DFT results

the scandium sodium fluoride ScNaF₄ (No. 123) was studied in r²SCAN, where its static εr equals 11.6. Sc₂NiZn intermetallic (No. 38) was studied in HSE, where its average volume per atom equals 17.9 Å^3/atom. VMnAl₂ intermetallic (No. 216) (-2% uniaxial strain along [110]) was studied in PET-OMat-S (machine-learned potential), where its average volume per atom equals 12.9 Å^3/atom. PdNi₂Cd₃ intermetallic (No. 123) was studied in HSE, where its average volume per atom equals 15.6 Å^3/atom. Ti₃WPd₂ intermetallic (No. 65) (at 3 GPa) was studied in HSE12s+SOC, where its calculated bandgap equals 0.00 eV. ZnN₂F₂ (No. 12) was studied in vdW-DF2 (remark: doubtful), where its orientationally averaged effective hole mass (harmonic average) equals 4.613 mₑ. Within r²SCAN, In₆AsP₃Sb₂ (No. 1) is found to have a lowest optical-branch frequency at the BZ center (negative for an imaginary mode) of 43.49 cm-1. the calcium molybdenum oxide Ca₂MoO₅ (No. 5) (at 6 GPa) was studied in SCAN, where its calculated Eg^dir equals 3.564 eV. SrZrP₂O₈ (No. 12) (on the lattice of SrZrAs2O8) was studied in PBE0+SOC, where its calculated Eg^dir equals 6.443 eV. Within SevenNet-0+D3(BJ) (machine-learned potential), the magnesium silver gallium selenide Mg₂AgGaSe₄ (No. 121) is found to have a GH of 13.87 GPa, an isotropic Young's modulus in the Voigt–Reuss–Hill (VRH) scheme of 38.11 GPa, an elastic stiffness coefficient c11 of 62.62 GPa, an elastic stiffness coefficient c12 of 45.28 GPa, an elastic stiffness coefficient c13 of 45.15 GPa and an elastic stiffness coefficient c33 of 58.82 GPa. Within r²SCAN, the yttrium scandium aluminum nitride YScAlN₃ (No. 156) (-1.6% uniaxial strain along [1-100]) is found to have a length of lattice vector a of 3.161 Å, a lattice parameter c of 7.776 Å, a density ρ of 4.951 g cm⁻³, a nearest-neighbor distance averaged over all atoms of 2.184 Å, a distance from aluminum to the closest atom in its first coordination shell of 2.098 Å and a maximum first-shell bond length around aluminum of 2.180 Å. K₂BaCdBiSb (No. 24) was studied in r²SCAN, where its effective mass of electrons equals 0.10 mₑ.